According to r2SCAN+rVV10, hexagonal Tb5CuBi3 (space group P-62m, no. 189) has a Bi 6p electron count per atom (filled states) of 3.6 and a centre of gravity of the occupied Bi 6p states with respect to the Fermi energy of -2.99 eV. At the r2SCAN level, orthorhombic ZrTiTe (space group Pnma, no. 62) shows an electric field gradient (EFG) Vzz at zirconium nuclei of -4.00 ×10²¹ V/m², a Zr quadrupolar asymmetry parameter ηQ of 0.63, an absolute value of eQV_zz/h at the zirconium nucleus of 17.0 MHz, a highest Zr NQR frequency of 4.79 MHz, an electric field gradient (EFG) Vzz at titanium nuclei of 2.72 ×10²¹ V/m² and a Ti quadrupolar asymmetry parameter ηQ of 0.91. According to r2SCAN+U, triclinic CrVO3 (space group P1, no. 1) has a VB1–VB2 splitting in the spin channel of the VBM of 0.13 eV. According to r2SCAN, ZrV6Sn6 (space group P6/mmm) has an incompressibility of 111 GPa. According to r2SCAN+rVV10, RbBaSbSe4 (space group P21/m) has an E_hull of 13 meV atom⁻¹, an atomization energy per atom of 3.55 eV per atom, a density of 4.54 g/cm³ and a formation energy per atom including spin-orbit coupling of -1.171 eV per atom. At the r2SCAN level, Y6Zn5Ga (space group Cmmm) shows an imaginary part of the interband dielectric function at 3 eV of 14 and an imaginary part of the interband dielectric function at 5 eV of 5.0. According to r2SCAN, cubic MgGa5O8 (space group F-43m, no. 216) has an unscreened Drude plasma frequency ħω_p of 2.84 eV, a ħω of the lowest plasmon of 1.16 eV, an onset of interband transitions of 1.28 eV, a width of the transparent window on the high-energy side of the plasmon of 0.12 eV, a localised surface plasmon Q factor (−ε1/ε2) for 633 nm light of 0.00 and a solar energy absorption of an opaque layer of 73 %. According to r2SCAN, CaAgF6 (space group P-1) has a stiffness coefficient c45 of 1.5 GPa, a stiffness coefficient c46 of -1.4 GPa and a stiffness coefficient c56 of -9.7 GPa. At the r2SCAN+U level, monoclinic NaUICl4 (space group C2/m, no. 12) shows an effective valence band density of states (300 K) of 1.1e+21 cm^-3, a VB1–VB2 splitting in the spin channel of the VBM of 0.01 eV and a splitting between the highest spin-up and highest spin-down valence states of 0.55 eV. At the r2SCAN level, tetragonal ScPd7Sb2 (space group I4/mmm, no. 139) shows a ρλ along the worst axis of 22.1 ×10⁻¹⁶ Ω m². At the r2SCAN level, rhombohedral Eu6PoO12 (space group R-3, no. 148) shows a ⟨q_Bader⟩(Eu) of 2.07 e, a ⟨q_Bader⟩(Po) of 2.96 e and a ⟨q_Bader⟩(O) of -1.28 e. At the r2SCAN shifted to the HSE06 gap level, tetragonal SrAg2Se2 (space group I4/mmm, no. 139) shows a computed onset–gap separation (E_onset − E_gap) of 0.24 eV, a direct absorption edge (α = 10 μm⁻¹) of 2.37 eV, an α at 589 nm (direct transitions only) of 7.0 per μm and a theoretical maximum power conversion efficiency of a 0.5 μm thick solar cell from direct absorption of 25.3 %. At the r2SCAN+U level, triclinic Li4FeVTe2O12 (space group P1, no. 1) shows a mean atomic volume of 9.8 Å³ per atom. At the r2SCAN level, orthorhombic NiIn3 (space group Cmcm, no. 63) shows a real part ε1 of the complex permittivity for 633 nm light of -13 and an imaginary part of the dielectric function at 633 nm of 31. According to r2SCAN, ruthenium-99 Mössbauer spectra of orthorhombic Nb12RuIn3 (space group Pmmm, no. 47) has a Ru IS vs. Ru metal of 0.14 mm/s, a ruthenium nuclear quadrupole coupling e²Qq of -0.09 mm/s, an electric field gradient (EFG) Vzz at ruthenium nuclei of -1.13 ×10²¹ V/m² and a Ru quadrupolar asymmetry parameter ηQ of 0.76. At the r2SCAN level, tetragonal LaNi2P4 (space group I4/mmm, no. 139) shows a ρλ along the worst axis of 37.6 ×10⁻¹⁶ Ω m².